formula & symmetry & functional & result \\
\hline
C2H4N8O2Rb2 & P21/c & r2SCAN+rVV10 shifted to the HSE06 gap & index of refraction at 589 nm along a principal axis tilted 18° from a 1.57; n_b(589 nm) 1.75; RI at 589 nm (21° from the c axis) 1.75 \\
monoclinic C8H10N4NiO6 & P21/c & r2SCAN+rVV10 shifted to the HSE06 gap & RI at 589 nm (23° from the c axis) 1.47; n_b(589 nm) 1.79; index of refraction at 589 nm along a principal axis tilted 31° from a 1.82 \\
trigonal AmCs3O6Sb2 & P-3m1 & r2SCAN shifted to the HSE06 gap & refractive index perpendicular to the c axis at 589 nm 1.92; refractive index along the c axis at 589 nm 1.82 \\
orthorhombic O5RhSr2Zn & Cmc21 & r2SCAN shifted to the HSE06 gap & refractive index n_a at 589 nm 0.36; n_b(589 nm) 2.61; refractive index along the c axis at 589 nm 2.15 \\
Rb3Sm2ErTe6 & C2/m & r2SCAN+rVV10 shifted to the HSE06 gap & refractive index at 589 nm normal to the ab plane 2.58; n_b(589 nm) 2.87; refractive index n_a at 589 nm 2.88 \\
monoclinic B10GdLa2O19 & C2 & r2SCAN shifted to the HSE06 gap & n_b(589 nm) 1.72; index of refraction at 589 nm along a principal axis tilted 21° from a 1.76; RI at 589 nm (23° from the c axis) 1.77 \\
monoclinic Li5O5Ta & C2/c & r2SCAN shifted to the HSE06 gap & n_b(589 nm) 1.77; index of refraction at 589 nm along a principal axis tilted 3° from a 1.79; principal refractive index at 589 nm (axis nearly normal to the ab plane) 1.80 \\
KCuTeS3 & Cmcm & r2SCAN shifted to the HSE06 gap & refractive index n_a at 589 nm 4.09; n_b(589 nm) 3.22; refractive index along the c axis at 589 nm 2.36 \\
monoclinic LaPm2Rb3S6 & C2/m & r2SCAN+rVV10 shifted to the HSE06 gap & refractive index at 589 nm normal to the ab plane 2.16; n_b(589 nm) 2.29; refractive index n_a at 589 nm 2.29 \\
monoclinic Ba2O6PaTl & C2/m & r2SCAN shifted to the HSE06 gap & n_b(589 nm) 2.12; n (λ = 589 nm, E nearly ⊥ bc) 2.12; RI at 589 nm (4° from the c axis) 2.14 \\
RbPaOBr4 & C2/m & r2SCAN+rVV10 shifted to the HSE06 gap & n_b(589 nm) 1.84; n (λ = 589 nm, E nearly ⊥ bc) 1.95; RI at 589 nm (5° from the c axis) 1.99 \\
monoclinic Cs3HO8Se2 & C2/m & r2SCAN shifted to the HSE06 gap & principal refractive index at 589 nm (axis nearly normal to the ab plane) 1.62; n_b(589 nm) 1.64; index of refraction at 589 nm along a principal axis tilted 4° from a 1.66 \\